Ni12Zn3Ge (space group Im-3m) by MACE-MPA-0 (machine-learned potential) -> formation energy from the elements -0.16 eV per atom
IrSn2 (space group Fm-3m, No. 225), magnesium replacing tin, 1 in 16 by TM -> average DOS within approximately ±0.4 eV of the Fermi level 0.471 states/eV per atom
Hg2PdZr (space group P4/mmm, No. 123) by DFT (LDA) -> calculated electronic band gap 0.00 eV
MgGa3 (space group Pm-3m) by DFT-r2SCAN (remark: doubtful) -> average DOS within approximately ±0.4 eV of the Fermi level 0.387 states/eV per atom
H2SeSr2 (space group C2/m, No. 12) by DFT-HSE06 -> V/N 20.3 Å³/atom
Mg3SSe2(100) (space group Immm, No. 71), 7.6 Å film by DFT (LDA) -> electron affinity 4.01 eV
cubic GaN, manganese replacing gallium, 1 in 16 by WC -> calculated HOMO-LUMO gap 0.000 eV
Ni2SnTi2 (space group P4_2/mnm, No. 136), neutral vacant tin site, 40-atom cell, from the pure elements by DFT-HSE06 (remark: doubtful: it includes the strain energy of another functional's geometry) -> formation enthalpy 3.74 eV